{"compound": "isolated system of one neutral titanium atom and one neutral iridium atom", "system": "state: lowest found, energy reference: free atoms", "method": "scalar-relativistic MP2", "remark": "not checked against measurements; lacks spin-orbit coupling, which matters here", "E_int at R = 1 Å [eV]": 129.3, "E_int at R = 1.1 Å [eV]": 74.57, "E_int at R = 1.2 Å [eV]": 41.09}
{"compound": "polar orthorhombic (Pca2_1) HfO₂, Sc on 6.25% of cation sites, compensating O vacancies on 1.56% of O sites, uncompensated O vacancies on 3.12% of O sites", "system": "fully relaxed (zero stress), one Hf₃₀Sc₂O₆₁ SQS realization, single ferroelectric domain, Voigt axes 1 ∥ long lattice vector and 3 ∥ P counted from fluorite", "method": "HSE06", "remark": "not checked against measurements", "d33 piezoelectric coefficient [pm/V]": -2.2, "d31 piezoelectric coefficient [pm/V]": -3.4, "d32 piezoelectric coefficient [pm/V]": -1.3, "d15 piezoelectric coefficient [pm/V]": -3.5, "d24 piezoelectric coefficient [pm/V]": 5.5, "clamped-film piezoelectric coefficient d33,f along c [pm/V]": -3.47}
{"compound": "Pca2₁ Hf₀.₅Zr₀.₅O₂ with 6.25% Ge on the cation sites", "system": "(111) film, 0% biaxial strain, Hf₁₅Zr₁₅Ge₂O₆₄ SQS cell, homogeneous polarization switching via the tetragonal phase", "method": "HSE06 on r²SCAN+rVV10 geometries", "remark": "not checked against measurements", "barrier height for polarization switching [meV per formula unit]": 26.4}
{"compound": "face-centered cubic Co", "system": "ruthenium on a lattice site (Ru_Co)", "method": "PBEsol", "remark": "the same calculation in RPBE missed its lab check", "isotropic elastic dipole (positive for lattice expansion) [eV]": 6.2}
{"compound": "a-InGaZnO₄ (cooling rate 270 K/ps)", "system": "Zn atom (neighbours O at 1.97, 2.01 and 2.01 Å; H at 1.80 Å; nearest metal Ga at 2.78 Å; 1.8 Å from the defect) at an O vacancy holding one H (charge +1; as H on metal; the missing O was bonded to 1 In, 1 Ga and 1 Zn; nearest metals Ga at 1.8 Å, Zn at 1.9 Å, In at 2.2 Å, Zn at 3.2 Å and Ga at 3.2 Å)", "method": "HSE06 ΔSCF on r²SCAN geometries", "remark": "not checked against measurements; a learned potential made the glass; without the cell's charged background, about 0.2 eV higher per unit of positive charge", "Zn 2p binding energy relative to the average for zinc in the defect-free film [eV]": 0.43}
{"compound": "amorphous In-Ga-Zn oxide (In:Ga:Zn = 3:1:2)", "system": "O atom (bonded to 2 In and 1 Ga; 3.17 Å from the defect) at an O vacancy (charge 0; the missing O was bonded to 4 In; nearest metals In at 1.7 Å, In at 2.1 Å, In at 2.2 Å, In at 2.4 Å and Ga at 3.4 Å)", "method": "r2SCAN", "remark": "such values missed their lab check; a learned potential made the glass; includes a lasting rearrangement of the glass", "¹⁷O C_Q [MHz]": 4.68, "η (EFG)": 0.78}
{"compound": "interstitial Cl in amorphous In-Ga-Zn oxide (In:Ga:Zn = 2:1:2)", "system": "at a site where it rests at charge -1 as a chloride ion, with Cl bonded to Zn at 2.53 Å, In at 2.57 Å, Zn at 2.66 Å, Fermi level at the conduction band minimum, against ½Cl2", "method": "HSE06", "remark": "a learned potential made the glass; not checked against measurements; one site in one model", "formation energy in charge state -1 [eV]": -0.38}
{"compound": "c-BP", "system": "silicon incorporated on the boron sublattice (Si_B), net charge +1 e", "method": "PBEsol (partly with r²SCAN force constants) + T-matrix", "remark": "not checked against measurements", "phonon-scattering resonance frequency f_res [THz]": 6.3}
{"compound": "gaseous RhF2(OH)⁺", "system": "doublet, cation of: difluoro(hydroxo)rhodium", "method": "ωB97X-D3(BJ)", "remark": "a ground state's spin is unsure", "Hirshfeld atomic charge of Rh [e]": 1.11, "net charge on each F atom from Hirshfeld population analysis [e]": -0.12, "sum of Hirshfeld atomic charges over the OH ligand [e]": 0.13, "net Hirshfeld spin population at the Rh site": 0.91, "Hirshfeld spin population per F atom": 0.03, "Hirshfeld fragment spin population ρ_spin of the hydroxo ligand": 0.03}
{"compound": "elementary step SiH₃F* + * → SiH₂F* + H* on Mo(321)", "method": "harmonic transition-state theory on RPBE//rev-vdW-DF2", "remark": "it probably has a faster way to split", "log10 of the forward rate coefficient in s⁻¹ at 200 °C": 12.8, "log10 of the forward rate coefficient in s⁻¹ at 300 °C": 12.8, "log10 of the forward rate coefficient in s⁻¹ at 400 °C": 12.8, "log₁₀(k_−1/s⁻¹), reverse step, per site with θ = 1 for each reacting adsorbate, T = 300 °C": 3.8, "log10 γ at 300 °C, γ = reaction probability per gas-surface collision": 0.0}
{"compound": "Ge(001)-(2×1) with all other surface sites capped by Cl", "system": "reaction Si3H8(g) → Si2H5* + SiH3* (dissociative adsorption) at the two atoms of one dimer (bare Ge and bare Ge), 2.56 nm² surface cell", "method": "r²SCAN+rVV10", "remark": "this method missed its lab check on barriers; one fragment hasn't reached its own site; other bonds change too", "backward reaction barrier [eV]": 0.13}
{"compound": "silicon monovacancy on the mixed scandium–silicon termination of CrB-type ScSi(001)", "system": "without surface reconstruction", "method": "RPBE + transition-state theory with r²SCAN vibrations", "remark": "the same calculation in r2SCAN missed its lab check on pure metals' adatoms", "log10 D of the defect itself, not weighted by its concentration, in cm²/s at 300 °C across [100]": -18.0, "decimal logarithm of the thickness-weighted surface mass diffusivity δD in cm³/s at 100 °C, across [100], in the stoichiometric crystal": -45.7, "decimal logarithm of the thickness-weighted surface mass diffusivity δD in cm³/s at 300 °C, across [100], in the stoichiometric crystal": -33.0, "decimal logarithm of the thickness-weighted surface mass diffusivity δD in cm³/s at 400 °C, across [100], in the stoichiometric crystal": -29.5}
{"compound": "β-Ga2O3", "space_group": "C2/m", "method": "r²SCAN + 3- and 4-phonon and isotope scattering", "remark": "not checked against measurements", "mean phonon relaxation rate 1/τ (T = 300 K, f = 1.5 THz) [ns⁻¹]": 38, "mean phonon relaxation rate 1/τ (T = 300 K, f = 2 THz) [ns⁻¹]": 63, "mean phonon relaxation rate 1/τ (T = 300 K, f = 3 THz) [ns⁻¹]": 130, "mean phonon relaxation rate 1/τ (T = 300 K, f = 4 THz) [ns⁻¹]": 220, "mean phonon relaxation rate 1/τ (T = 300 K, f = 6 THz) [ns⁻¹]": 320}
{"compound": "isolated system of one neutral beryllium atom and one neutral iron atom", "system": "state: lowest found, energy reference: free atoms", "method": "scalar-relativistic PBE0", "remark": "not checked against measurements", "E_int at R = 0.1 Å [eV]": 7557.3, "E_int at R = 0.125 Å [eV]": 5293.7, "E_int at R = 0.15 Å [eV]": 3886.7, "E_int at R = 0.2 Å [eV]": 2261.1, "E_int at R = 0.25 Å [eV]": 1398.4, "E_int at R = 0.3 Å [eV]": 908.6}
{"compound": "a 6-atom Ti cluster on monolayer 1T-HfS2", "system": "unreacted with the surface", "method": "PBEsol", "remark": "the same calculation in r2SCAN+rVV10 missed its lab check; its magnetic state differs between methods", "energy of the heaped or upright form less the flat-lying form [eV]": 0.30}
{"compound": "gaseous B(allyl)Me2", "system": "name: (allyl)dimethylborane", "method": "binary-encounter-Bethe (BEB) theory on Hartree-Fock orbitals with an ωB97M-V threshold", "remark": "not checked against measurements", "total ionization cross section at an incident electron energy of 70 eV [Å²]": 15.1, "total ionization cross section at an incident electron energy of 100 eV [Å²]": 14.6, "total ionization cross section at an incident electron energy of 200 eV [Å²]": 11.5, "total ionization cross section at an incident electron energy of 500 eV [Å²]": 6.69, "total ionization cross section at an incident electron energy of 1000 eV [Å²]": 4.04}